Simulation summary

1. nitrogen interstitial close to the SiO2/Si3N4 interface, in a-SiO2, 5.6 Å from interface 1, bonded to 1 O + 1 Si for q = 0 and 1 O + 2 Si for q = -1: r2SCAN (remark: one site in one model; shallow levels aren't counted) stable defect charge at E_F − E_V = 0, with E_V that of a-Si3N4 0.00 e, equilibrium charge state at E_F = E_C in a-Si3N4 -1 e
2. free-standing (001) slab of monoclinic (P21/c) Hf0.5Zr0.5O2 with 6 cation layers, Hf and Zr in alternate planes, 2×1 cell, bare, doped with 1 N for O and 1 F for O per 53 Å² cell, dopants in the outermost cation layer at the face with the lower vacuum level before doping: r2SCAN+rVV10 (remark: not checked against measurements) nearest N–F separation 4.73 Å, change in bond vectors far from the dopant atoms (mean) 0.01 Å